Computed values

## ordered WSe$_{0.75}$Te$_{1.25}$ (Pm), Sb$_\text{Te}$ (site 4 of 5), 20% Sb
PBE+D3(BJ) results
density of states within about 0.4 eV of the Fermi level: 0.385 states/eV per atom

## InN$_{2}$Y(001) slab (I4$_{1}$/amd), 4.6 Å film
DFT (LDA) results
remark: doubtful: the k-mesh, or the interpolation on it, may be too coarse
work function: 4.06 eV

## Al$_{2}$NbRu(100) slab (I$\bar{4}$m2), 3.9 Å film
rSCAN results
remark: doubtful: it includes the strain energy of another functional's geometry
surface energy: 1.77 J/m²

## full-Heusler Co$_{2}$SnV, Al$_\text{Sn}$, 1 in 8
DFT (r2SCAN) results
remark: doubtful: it includes the strain energy of another functional's geometry
substitution energy: -1.71 eV

## Al$_{6}$AsP$_{4}$Sb(010) slab (Cm), 11.9 Å film
DFT-PBEsol results
ionization potential: 5.09 eV

## CoPtSi$_{4}$(11$\bar{2}$0) slab (R$\bar{3}$m), 5.8 Å film
DFT-PBEsol results
work function: 4.94 eV

## rutile CrO2 (P42/mnm), (100) surface, 8.9 Å film
vdW-DF-cx results
work function: 6.01 eV

## P2Te3 (Pnma), (010) surface, 3.8 Å film
hybrid DFT (HSE06) results
ionization potential: 5.51 eV